Relaxed structures from a DFT study of these cases:
- the reaction Al(OiPr)* + F* + iPrOH(g) → Al(OiPr)2* + HF(g) at a top Al atom (originally bonded to 5 F) on α-AlF3(01-12) at its fivefold site
- the reaction Al(OiPr)2* + F* → Al vacancy + AlF(OiPr)2(g) at a top Al atom (originally bonded to 5 F) on α-AlF3(01-12) at its fivefold site
- the reaction Al* + 3 F* → Al vacancy + AlF3(g) at a top Al atom (originally bonded to 5 F) on α-AlF3(01-12) at its fivefold site
- the reaction Al* + 3 F* + 2 iPrOH(g) → Al vacancy + AlF(OiPr)2(g) + 2 HF(g) at a top Al atom (originally bonded to 5 F) on α-AlF3(01-12) at its fivefold site
- the vacancy left by removing a top Al atom (originally bonded to 5 F) and 3 F on α-AlF3(01-12) at its fivefold site
- the etch reaction AlF3(s) + 2 iPrOH(g) → AlF(OiPr)2(g) + 2 HF(g) of bulk AlF3 (R-3c)
- a top Al atom (originally bonded to 5 F) carrying 1 OiPr (the surface has 1 F fewer) on α-AlF3(01-12) at its fivefold site
- a top Al atom (originally bonded to 5 F) carrying 2 OiPr (the surface has 2 F fewer) on α-AlF3(01-12) at its fivefold site

They can include metastable forms and reference structures, such as a clean host or a free molecule. Learned potentials proposed many of the starting structures, and made any amorphous part.

A slab (Al48C6F142H14O2), relaxed in r2SCAN+rVV10 with the first 56 atoms held:
212
Lattice="13.872 0 0 0.5614 13.8607 0 0 0 30" pbc="T T F"
F 6.68 0.451 6
F 13.616 0.451 6.001
F 3.353 3.916 6
F 10.285 3.914 6.001
F 6.958 7.379 6.001
F 13.898 7.383 6
F 3.633 10.847 6
F 10.57 10.849 6
F 1.965 0.369 7.363
F 8.901 0.369 7.363
F 3.991 1.794 7.396
F 10.927 1.794 7.397
F 5.574 3.834 7.363
F 12.509 3.834 7.362
F 0.663 5.26 7.395
F 7.6 5.259 7.396
F 2.246 7.3 7.363
F 9.181 7.299 7.362
F 4.272 8.725 7.396
F 11.207 8.725 7.395
F 5.854 10.765 7.363
F 12.791 10.765 7.363
F 0.944 12.19 7.396
F 7.88 12.19 7.396
Al 0.153 0.141 7.579
Al 7.089 0.141 7.579
Al 3.762 3.606 7.579
Al 10.697 3.606 7.58
Al 0.434 7.072 7.579
Al 7.37 7.071 7.579
Al 4.042 10.536 7.579
Al 10.978 10.537 7.579
Al 3.605 0.18 7.966
Al 10.541 0.18 7.967
Al 0.277 3.646 7.966
Al 7.214 3.645 7.967
Al 3.886 7.111 7.966
Al 10.822 7.111 7.965
Al 0.559 10.576 7.966
Al 7.494 10.576 7.966
F 6.93 1.913 8.076
F 13.866 1.913 8.076
F 2.002 3.298 8.083
F 8.938 3.297 8.086
F 3.603 5.378 8.076
F 10.539 5.378 8.075
F 5.611 6.763 8.085
F 12.546 6.763 8.082
F 7.211 8.843 8.075
F 14.147 8.843 8.077
F 2.283 10.227 8.084
F 9.219 10.228 8.083
F 3.883 12.308 8.076
F 10.819 12.308 8.077
F 5.891 13.693 8.084
F 12.827 13.693 8.084
F 4.137 3.342 9.415
F 0.804 6.806 9.425
F 7.749 6.804 9.419
F 4.415 10.269 9.423
F 11.365 10.263 9.416
F 1.104 13.728 9.411
F 11.061 3.359 9.457
F 8.015 13.758 9.469
F 3.313 0.607 9.617
F 10.216 0.626 9.599
F 6.918 4.061 9.617
F 13.819 4.076 9.61
F 3.565 7.537 9.614
F 10.519 7.498 9.628
F 7.18 10.994 9.613
F 14.117 11.004 9.615
F 12.405 0.611 10.827
F 2.116 4.069 10.846
F 0.673 2.019 10.866
F 7.611 2.011 10.937
F 9.077 4.078 10.942
F 4.265 5.487 10.877
F 5.729 7.539 10.869
F 12.662 7.512 10.907
F 0.939 8.95 10.878
F 7.886 8.941 10.86
F 2.406 10.995 10.885
F 9.355 10.986 10.86
F 4.556 12.412 10.88
F 11.526 12.418 10.855
F 5.471 0.605 10.952
F 11.202 5.46 10.972
Al 0.28 0.28 11.119
Al 3.869 3.745 11.128
Al 0.55 7.209 11.139
Al 7.48 7.211 11.135
Al 4.166 10.674 11.139
Al 11.099 10.673 11.125
Al 7.225 0.27 11.246
Al 10.814 3.73 11.208
Al 10.691 0.286 11.294
Al 0.412 3.747 11.334
Al 7.342 3.746 11.348
Al 4.022 7.214 11.35
Al 7.637 10.667 11.348
Al 3.753 0.285 11.356
Al 10.948 7.199 11.379
Al 0.695 10.68 11.35
F 10.427 2.029 11.614
F 3.476 2.051 11.606
F 5.58 3.431 11.595
F 12.542 3.403 11.62
F 7.082 5.519 11.591
F 14.039 5.508 11.617
F 2.266 6.892 11.614
F 9.195 6.893 11.626
F 3.766 8.975 11.614
F 10.71 8.969 11.604
F 5.879 10.34 11.608
F 12.813 10.355 11.611
F 7.391 12.412 11.62
F 14.312 12.448 11.612
F 2.547 13.818 11.597
F 9.538 13.782 11.616
F 10.806 11.204 12.843
F 13.824 0.754 12.86
F 3.509 4.218 12.851
F 7.173 7.686 12.869
F 14.119 7.696 12.871
F 3.854 11.132 12.874
F 11.2 0.133 13.024
F 7.006 0.649 12.989
F 7.737 3.518 13.04
F 10.567 4.05 13.04
F 4.1 0.01 13.066
F 0.797 3.463 13.056
F 11.315 6.834 13.107
F 4.419 6.94 13.07
F 8.041 10.347 13.051
F 1.066 10.414 13.079
F 11.501 9.065 14.113
F 9.17 0.698 14.334
F 5.668 4.177 14.261
F 8.19 12.474 14.327
F 2.12 0.651 14.366
F 4.253 2.17 14.435
F 12.644 4.046 14.432
F 0.922 5.618 14.371
F 7.817 5.632 14.372
F 2.408 7.567 14.401
F 4.547 9.077 14.422
F 6.014 11.032 14.416
F 1.217 12.545 14.406
Al 0.403 0.422 14.493
Al 3.955 3.897 14.491
Al 0.674 7.363 14.508
Al 7.586 7.362 14.518
F 9.34 7.56 14.463
Al 4.279 10.82 14.521
Al 11.21 10.764 14.467
F 12.946 11.01 14.495
Al 7.366 0.36 14.798
Al 10.844 0.399 14.763
Al 7.382 3.872 14.833
Al 10.883 3.926 14.774
Al 3.891 0.4 14.906
Al 0.544 3.872 14.869
Al 4.168 7.332 14.914
Al 11.123 7.356 14.899
Al 0.859 10.795 14.929
Al 7.795 10.814 14.891
F 7.089 2.131 14.987
F 11.102 12.493 15.042
F 5.617 0.054 15.052
F 12.625 0.077 15.088
F 0.255 2.054 15.136
F 2.331 3.569 15.073
F 9.157 3.655 15.115
F 3.835 5.532 15.135
F 5.958 7.046 15.119
F 12.931 7.057 15.092
F 7.476 9 15.116
F 2.644 10.481 15.092
F 9.621 10.472 15.091
F 4.102 12.453 15.124
F 0.56 9.001 15.155
O 11.107 2.133 15.388
O 10.811 5.594 15.548
F 11.013 8.268 16.318
F 7.849 0.144 16.398
F 6.986 4.278 16.414
F 3.495 0.808 16.475
F 0.316 4.322 16.467
F 3.846 7.74 16.496
F 7.513 11.135 16.496
F 0.588 11.256 16.51
H 9.723 0.12 16.681
H 8.321 5.863 16.792
C 10.888 1.973 16.873
C 10.45 5.514 17.012
H 9.975 2.532 17.09
H 12.068 13.75 17.116
C 10.616 0.519 17.191
H 10.244 4.453 17.177
H 9.299 7.339 17.194
H 12.382 3.487 17.334
C 9.175 6.267 17.334
H 12.94 1.835 17.495
H 12.562 5.513 17.515
C 12.078 2.488 17.634
C 11.623 5.924 17.882
H 11.707 7.005 17.94
H 10.293 0.449 18.231
H 8.95 6.104 18.39
H 11.836 2.512 18.698
H 11.454 5.537 18.89
